{"formula": "Mo3B2", "sg": "P4/mbm", "case": "(201) surface", "xc": "r²SCAN", "electron work function [eV]": 4.69}
{"formula": "orthorhombic Ba4In6O13", "sg": "Iba2, #45", "xc": "r²SCAN", "net spin moment [Bohr magnetons per atom]": 0.00}